DFT results

## Al₆SSe₃Te₂ (space group P3m1), (0001) biaxial strain, ε = -2%
TM results
hole eff. mass (directional harmonic avg.): 0.321 mₑ